Crystal & Symmetry & System & Method & Remark & Result \\
\hline
VWTa$_{2}$S$_{8}$ & P3m1, no. 156 & neutral vanadium on the Ta site (site 1 of 2), simulation box of 36 atoms & GGA-PBEsol & - & average DOS within approximately ±0.4 eV of the Fermi level 0.412 states/eV per atom; spin polarization ratio near the Fermi energy -14.17 %; net magnetic moment of the simulation cell (spin only) 4.779 μB; largest local magnetic moment (spin contribution) 1.332 μB \\
Ag4Cu & Cmcm & (100) surface, 7.9 Å film & r2SCAN meta-GGA & - & surface formation energy 1.05 J/m2 \\
Lu2ZnO4 & C2/m & neutral Lu interstitial, 28-atom cell & HSE06 hybrid DFT & - & calculated max. energy gap near E$_{F}$ 1.011 eV; calculated energy separation between the highest filled and lowest empty states 1.011 eV; net magnetic moment of the simulation cell (spin only) 1 μB; largest local magnetic moment (spin contribution) 0.056 μB \\
W$_{2}$Ir$_{3}$Zn & P4/mmm, No. 123 & Li incorporated on the Zn sublattice (Li$_\text{Zn}$), 1 in 4 & GGA-PBEsol & - & substitution energy E$_{sub}$ 0.33 eV \\
MgSc$_{2}$Au$_{4}$Al & R$\bar{3}$m, No. 166 & In incorporated on the Mg sublattice (In$_\text{Mg}$), 1 in 4 & GGA-PBEsol & - & average DOS within approximately ±0.4 eV of the Fermi level 0.447 states/eV per atom \\
PtPd$_{5}$ & C2/m, No. 12 & neutral vacancy on the Pd sublattice (V$_\text{Pd}$) (site 3 of 3), 36-atom cell, Pt-rich & PET-OMat-S (machine-learned potential) & - & E$_{form}$ 1.13 eV \\
Fe$_{2}$PtB$_{2}$ & P4/mbm, No. 127 & - & r2SCAN+SOC & - & magnetization M 1.08 μB per atom \\
germanium(IV) oxide & C2/m, No. 12 & (001) slab, 6.0 Å film & r2SCAN+rVV10 & - & surface formation energy 0.91 J/m2 \\
B$_{5}$N$_{3}$P$_{2}$ & Imm2, No. 44 & neutral B antisite on the P site (B$_\text{P}$), 70-atom cell & r2SCAN meta-GGA & - & average outward movement of the atoms coordinating the defect site -0.152 Å; largest host-atom relaxation distance 0.232 Å \\
Sc$_{5}$Ru$_{4}$Au & P4/mmm, No. 123 & (110) slab, 9.1 Å film & r2SCAN meta-GGA & - & workfunction 4.02 eV \\
ZrAu & P4/nmm & (100) surface, 12.3 Å film & HSE06 hybrid DFT & - & workfunction 3.41 eV \\
BaSi2 & P4332 & Be substituting for Si, 6.25% Be & MS0 & doubtful: the moment doesn't fit the electron count, so bands are partly filled on this k-mesh & net magnetic moment of the simulation cell (spin only) 0.889 μB; largest local magnetic moment (spin contribution) 0.101 μB \\